Computed values

Crystal & Symmetry & System & Theory & Result \\
\hline
LiCl2 & P-1, no. 2 & - & DFT-PBEsol & E_form -1.27 eV per atom \\
(100)-oriented Al6AsSb5 surface & C2, no. 5 & 19.3 Å slab & DFT-PBEsol & conduction band minimum below the vacuum level 4.35 eV \\